Computed values

r2SCAN gives a freestanding [110]-oriented nanowire, 1.67 nm in diameter, of rhodium metal (space group No. 225) (43 atoms per repeat) a share of the bulk's bonds lost in the ideal cut (bonds of up to 3.23 Å) of 14 % and a share of undercoordinated atoms in the ideal cut of 47 %.

r2SCAN+rVV10 predicts that a free-standing (110) film of 6 cation layers cut from tetragonal (P42/nmc) ZrO2 (indexed on a 3.6 × 3.6 × 5.2 Å cell, with 2 H2O taken up on each face per 26 Å² cell) (remark: not checked against measurements; the bare film is only metastable; sensitive to the arrangement of H) has a change in ionisation energy from the bare film (from the bulk band edge, mean of both faces) of -2.00 eV.

HISS gives a technetium substitutional on magnesium in magnesium oxide (net spin 2 μB at charge +1 and 1 μB at charge 0) a mass-weighted displacement ΔQ between the charge states (+1/0) of 1.08 amu^½ Å and a largest displacement of an atom between the charge states (+1/0) of 0.10 Å.

PBEsol ΔSCF on r2SCAN+rVV10 geometries gives a C atom (bonded to H, O and 2 C) of intact adsorbed iPrOH on amorphous HfO2 with 6.7 F per nm² (coverage 0.84 per nm²) (remark: not checked against measurements; one small patch, and a learned potential made the glass; the surface is metastable, as it has a lower form; a bond of the surface opens) a core-level C 1s binding-energy shift (relative to C bonded to H, O and 2 C in gaseous iPrOH) of 0.22 eV.

a mean-field microkinetic model on r2SCAN+rVV10//rev-vdW-DF2 (worse than guessing on published processes) gives thermal ALD of TiSi on Si-terminated TiSi(210) (axes b < c < a) from TiCpCl3, then Si3H8 (doses: 10 Pa for 2 s then 100 Pa for 10 s, with 5 s purges) (remark: this model missed its lab check; the model has no sink for the precursor's carbon, so any that stays limits growth; some by-products' volatility is assumed; no growth of TiSi, with solid SiC favoured; that may be false, as this functional puts deposition too far uphill) a net Si growth per cycle (100 °C) of 0.00 atoms/nm², a net Ti growth per cycle (100 °C) of 0.00 atoms/nm², a net Si growth per cycle (200 °C) of 0.00 atoms/nm², a net Ti growth per cycle (200 °C) of 0.00 atoms/nm², a net Si growth per cycle (300 °C) of 0.00 atoms/nm² and a net Ti growth per cycle (300 °C) of 0.00 atoms/nm².

r2SCAN+rVV10 on rev-vdW-DF2 geometries predicts that an ordered monolayer of the aminosilane C15H33NSi (O-H* + R-SiMe2(NMe2) → O-SiMe2R* + HNMe2, R = undec-10-enyl) on (0001)-oriented α-Al2O3 with a hydroxylated surface (15.3 bridging OH sites/nm²) (remark: not checked against measurements; a small difference, which magnifies errors) has a reaction energy per added molecule (on going from 2.04 to 2.56 per nm², negative if favourable) of -0.7 eV and a reaction energy per added molecule (on going from 2.56 to 3.41 per nm², negative if favourable) of 2.3 eV.

r2SCAN molecular dynamics gives one impact of a neutral 75 eV Ar atom on F-Si(100)(2×1) with one Si-F bond on each dimer atom (incident along the normal, aimed at a point 0.1 Å from the middle of the widest gap between the top atoms, on a line that passes 1.89 Å from Si 1.2 Å below the top and 0.15 Å from Si 2.5 Å below the top, slab at 0 K, depths below the host's highest atom, negative above it) (remark: one trajectory, not a mean) a kinetic energy of the projectile (at 0.7 fs) of 75.03 eV, a kinetic energy of the projectile (at 4.1 fs) of 75.00 eV, a kinetic energy of the projectile (at 7.5 fs) of 74.90 eV, a kinetic energy of the projectile (at 10.9 fs) of 74.80 eV, a kinetic energy of the projectile (at 14.4 fs) of 74.30 eV and a kinetic energy of the projectile (at 17.8 fs) of 72.07 eV.

rev-vdW-DF2 gives Mo(PF3)4/β-Mo2N(001) (mixed Mo/N termination) (remark: some starts fell apart, so it may be short-lived) a shortest bond from adsorbate Mo to surface Mo of 2.89 Å, a shortest bond from adsorbate P to surface Mo of 3.02 Å, a longest Mo-P bond length within the adsorbate of 2.35 Å and a longest F-P bond length within the adsorbate of 1.61 Å.

HISS predicts that a complex of a boron substitutional on silicon and a phosphorus substitutional on silicon in alpha-quartz silica (space group No. 154) (net spin 1 μB at charge -1 and 0 μB at charge -2, in a metastable form at charge -2) (remark: one charge is never the lowest (negative U); the pair isn't bound at some charges; such values missed their lab check) has a vertical photoionization energy (electron release from charge -2) of 4.28 eV and a vertical emission energy if radiative (hole capture at charge -2) of 4.70 eV.

r2SCAN ΔSCF gives a complex of a fluorine substitutional on carbon and a gallium substitutional on silicon in 4H-silicon carbide (space group No. 186) (4H polytype, charge +2, on the Si site with 4 C at 1.89 to 1.90 Å and the C site with 4 Si at 1.89 Å, atom: Ga with 3 C at 1.93 to 1.94 Å and 1 F at 2.36 Å, part of the defect) (remark: such values missed their lab check, which had only other elements) a core-level Ga 2p binding-energy shift (relative to Ga on Si's site at charge -1) of 2.17 eV, an initial-state part of the Ga 2p shift (relative to Ga on Si's site at charge -1) of 2.07 eV and a final-state (screening) part of the Ga 2p shift (relative to Ga on Si's site at charge -1) of 0.10 eV.

HSE06 on r2SCAN geometries gives AlP (F-43m) with S on 3.12% of the P sites (7.6×10²⁰ cm⁻³) (periodic array of neutral dopants, at the undoped r2SCAN lattice, no spin-orbit coupling) (remark: not checked against measurements) a Fermi level above the conduction band edge (undoped host with as many electrons in jellium) of 0.369 eV.

r2SCAN gives a Zn atom (bonded to 4 O; 2.93 Å from the defect) at an O vacancy with one H 4.6 Å away (charge +1; as H on metal; the missing O was bonded to 1 In and 3 Zn; the metals nearest to the vacant site are Zn at 1.9 Å, Zn at 2.3 Å, In at 2.6 Å, Zn at 2.9 Å and Ga at 3.2 Å) in a-InGaZnO4 (cooling rate 270 K/ps) (remark: such values missed their lab check; a learned potential made the glass; includes a lasting rearrangement of the glass; the sign means little, as η is near 1) a quadrupole coupling C_Q of ⁶⁷Zn of 24.0 MHz and a field-gradient asymmetry η of 0.91.

LAK + Landauer transport gives Mg at the Σ3(111)[1-10] coherent twin boundary in fcc Cu (substituting for Cu, 3.01 solute atoms per nm²) (remark: the same calculation in r2SCAN missed its lab check on pure metals' clean boundaries; the solute hardly binds there; the solute's site lies off the boundary plane; may not be converged) a specific resistance added to the clean boundary's of 0.0159 fΩ m², a specific resistance of 0.0416 fΩ m², a mean electron reflection probability of 4.43 % and a Landauer conductance per area of 1.066 ×10¹⁵ S/m².

ωB97M-V//r2SCAN+rVV10 gives the etch reaction TiO2(s) + 4 CF3COOH(g) → Ti(CF3COO)4(g) + 2 H2O(g) of TiO2 in its bulk form (space group I41/amd) (remark: only r2SCAN+rVV10 has a lab check's verdict; the last uptake includes an O atom's return to its site) an overall reaction energy per atom removed of 1.00 eV.

HSE06 predicts that an O vacancy near the interface of amorphous La2O3 on amorphous SiO2 (4.6 Å into the amorphous SiO2 from interface 2, at a site bonded to 2 Si) (remark: one site in one model; shallow levels aren't counted; the defect moves or rebonds away from this site) has a stable charge with the Fermi level at the VBM of amorphous La2O3 of 2 e and a stable charge with the Fermi level at the CBM of amorphous La2O3 of -2 e.

HSE06 on r2SCAN geometries predicts that an O atom (bonded to 2 In and 1 Ga; 3.25 Å from the defect) at interstitial H (charge -1; as a hydroxyl; nearest metals Ga at 2.3 Å, In at 2.4 Å, Ga at 2.6 Å, In at 2.6 Å and In at 3.4 Å) in a-In-Ga-O (cation ratio In:Ga = 3:1) (remark: such values missed their lab check; a learned potential made the glass; it may ionize in a larger cell; metals trap two of the electrons, and in HSE06 such forms are almost never as stable as charge +1) has a quadrupole coupling C_Q of ¹⁷O of 5.51 MHz.

r2SCAN gives a Zn atom (bonded to 4 O; 2.60 Å from the defect) at interstitial H (charge -1; as a hydroxyl; nearest metals Zn at 2.4 Å, Zn at 2.6 Å, In at 2.7 Å, In at 2.8 Å and In at 2.8 Å) in a-In-Zn-O (cation ratio In:Zn = 2:1) (remark: not checked against measurements; a learned potential made the glass; it may ionize in a larger cell; metals trap two of the electrons, and in HSE06 such forms are almost never as stable as charge +1; without the cell's charged background, about 0.2 eV higher per unit of positive charge; with the core hole its sign may differ) an initial-state Zn 1s binding-energy shift (relative to its element's mean in the defect-free film) of 0.16 eV and an initial-state Zn 1s binding-energy shift (relative to the same atom without the defect) of -0.09 eV.

LAK on r2SCAN geometries predicts that Si-substituted BP (F-43m, B-site dopant fraction 6.25%, dopant concentration 2.7×10²¹ cm⁻³) (periodic array of neutral dopants, at the undoped r2SCAN lattice, no spin-orbit coupling) (remark: the same calculation in HSE06 missed its lab check) has a calculated change in the band gap (undoped host with as many electrons in jellium) of -0.022 eV, an optical effective mass (undoped host with as many electrons in jellium) of 0.451 m_e and a unscreened plasma energy (undoped host with as many electrons in jellium) of 2.86 eV.

RPBE on r2SCAN geometries gives vacancy-assisted rhenium migration in ruthenium monosilicide (space group No. 221) (on Ru's site, paired with a vacancy of Ru) (remark: not checked against measurements; activation energies built on it missed their lab check) a migration barrier (in all three dimensions) of 4.01 eV and a top of the highest hop in which the guest moves (above the lowest guest-vacancy pair) of 4.01 eV.

rev-vdW-DF2 predicts that SiH3SiH2SiH2 adsorbed on Si-terminated IrSi(011) (axes b < a < c) precovered with 4.4 PF3 per nm² (1.57 nm² cell) (remark: this method missed its lab check on clean surfaces) has a formation energy (against SiH4(g) and H2(g)) of -0.65 eV.

transition-state theory on r2SCAN+rVV10 predicts that the etch step *NH + HF(g) → F (on 1 Zr) + *NH-H (HF splitting its H-F bond; once the site has reacted with 1 HF) on ZrN(100) at zero adsorbate coverage (1.36 nm² cell) (remark: not checked against measurements; a barrierless path may exist) has a log10 of the rate constant of crossing the barrier in s⁻¹ (from the adsorbed state, 25 °C) of -2.9, a log10 of the rate constant of crossing the barrier in s⁻¹ (from the adsorbed state, 250 °C) of 4.2 and a log10 of the rate constant of crossing the barrier in s⁻¹ (from the adsorbed state, 600 °C) of 8.0.

rev-vdW-DF2 gives a parallel bilayer of CdI2-type PbCl2 in AbC BcA stacking (sites lettered from the bottom, anions in capitals) (remark: not checked against measurements) a valence band maximum relative to the vacuum above of -7.478 eV and a conduction band minimum relative to the vacuum above of -4.476 eV.

r2SCAN gives Sn diffusion along the Σ5 (210)[001] symmetric tilt grain boundary in fcc Ir (remark: this method missed its lab check) an energy of the substitutional Sn above the most stable state of Sn there of 0.00 eV, an energy of the pair of substitutional Sn and a vacancy on Ir sites above the most stable state of Sn there of 0.24 eV and an energy of the Sn interstitial or interstitialcy above the most stable state of Sn there of 1.88 eV.

optB86b-vdW on r2SCAN geometries gives an indium substitutional on tantalum in tantalum carbide (space group No. 225) (rich limits set by the pure elements or spontaneous vacancies, ignoring other compounds) (remark: not checked against measurements) a solution energy (Ta-rich, In from bulk In) of 4.44 eV and a solution energy (C-rich, In from bulk In) of 3.84 eV.

ωB97M-V/C-PCM//B3LYP-D4 predicts that aqueous H2O2/F⁻ oxidation of the Ge-Si bond in a GeH3-SiH3 cluster representing SiGe (3 further explicit waters, etchant at 1 mol/L, its parts already together, multistep oxidation) (remark: this method missed its lab check; the change with temperature is unreliable; ωB97M-V's barriers for Ge and SiGe are far above those from measured etch rates) has a log10 of the Eyring rate per bond in s⁻¹ (80 °C, 1 mol/L of preassociated etchant) of -1.6.

harmonic transition-state theory on RPBE//rev-vdW-DF2 predicts that the reaction Sc(Me-amd)Cp2* + H* → ScCp2* + HMe-amd* on Al/Sc-terminated Al3Sc(111) precovered with 6.9 H per nm² (2.03 nm² cell, HMe-amd: N,N'-dimethylacetamidine, Me-amd: N,N'-dimethylacetamidinate) (remark: the layer rearranges into a higher form than its reference, and a lower one may exist; the search may have missed a lower arrangement of the layer; only an estimate, as no saddle converged; may be too fast, as any rise to the separated fragments isn't counted) has a log10 of the forward rate constant in s⁻¹ (200 °C, per site at unit coverages) of -15.6, a log10 of the forward rate constant in s⁻¹ (300 °C, per site at unit coverages) of -10.9 and a log10 of the forward rate constant in s⁻¹ (400 °C, per site at unit coverages) of -7.5.

HSE06 (relaxed in HSE06) predicts that N2 as a molecular interstitial in an amorphous oxide with cation composition Ga:Zn = 1:2 (at a site beside a void where it rests at charge 0 as an N2 molecule, with N bonded to Zn at 2.42 Å, and N bonded to no metal, Fermi level at the conduction band minimum, against N2 gas) (remark: a learned potential made the glass; not checked against measurements; without dispersion; one site in one model) has a formation energy (charge 0) of 0.97 eV.

HSE06 on r2SCAN geometries predicts that an O atom (bonded to 4 Zn at 1.92 to 2.07 Å) in amorphous In-Zn oxide (In:Zn = 1:3) (defect-free, quenched sample 7) (remark: such values missed their lab check; a learned potential made the glass; the sign means little, as η is near 1) has a quadrupole coupling C_Q of ¹⁷O of -2.17 MHz.

r2SCAN predicts that a Ga atom (bonded to 4 O; 3.81 Å from the defect) at an O vacancy holding one H (charge -1; as H on metal; the missing O was bonded to 2 Ga and 1 Zn; nearest metals Ga at 1.5 Å, Ga at 1.7 Å, Zn at 2.1 Å, Zn at 3.2 Å and Zn at 3.4 Å) in amorphous In-Ga-Zn-O (In:Ga:Zn = 1:1:2) (remark: not checked against measurements; a learned potential made the glass; metals trap two of the electrons, and in HSE06 such forms are almost never as stable as charge +1; without the cell's charged background, about 0.2 eV higher per unit of positive charge; with the core hole its sign may differ) has an initial-state Ga 1s binding-energy shift (relative to its element's mean in the defect-free film) of -0.41 eV and an initial-state Ga 1s binding-energy shift (relative to the same atom without the defect) of -0.01 eV.

rev-vdW-DF2 predicts that Hf(HI)NI3 on Hf/N-terminated HfN(100) has a net Bader charge on the adsorbate of -1.35 e, a work function change on adsorption (one adsorbate per 1.03 nm²) of 0.84 eV and a highest harmonic wavenumber of the adsorbate of 2096 cm-1.

r2SCAN predicts that an O atom (bonded to 3 In and 1 Zn; 2.43 Å from the defect) at interstitial H (charge -1; as H on metal; nearest metals Zn at 1.7 Å, Ga at 2.0 Å, In at 2.2 Å, In at 2.3 Å and Zn at 2.9 Å) in amorphous In-Ga-Zn-O (In:Ga:Zn = 2:3:1) (remark: not checked against measurements; a learned potential made the glass; usually not the lowest form at this charge; without the cell's charged background, about 0.2 eV higher per unit of positive charge; with the core hole its sign may differ) has an initial-state O 1s binding-energy shift (relative to its element's mean in the defect-free film) of -0.14 eV and an initial-state O 1s binding-energy shift (relative to the same atom without the defect) of 0.15 eV.

HSE06 predicts that near-interface oxygen vacancy in a-HfO2/a-SiO2, structural model 2 (1.2 Å into the amorphous SiO2 from interface 1, total charge 0, reaction: Si-Si + H2 → Si-H + H-Si) (remark: one path at one site in one model; an end point may not be fully relaxed; may include a change elsewhere in the stack; not checked against measurements) has a forward barrier of 2.51 eV.